r²SCAN gives tetragonal AlAuMn [P4/mmm] a Bader partial charge averaged over Mn sites of 0.19 e, a Bader partial charge averaged over Au sites of -1.35 e and a Bader partial charge averaged over Al sites of 1.16 e.
r²SCAN predicts that monoclinic PaCrSe₄ [C2/c] has a Bader partial charge averaged over Cr sites of 1.27 e, a Bader partial charge averaged over Pa sites of 2.16 e and a Bader partial charge averaged over Se sites of -0.86 e.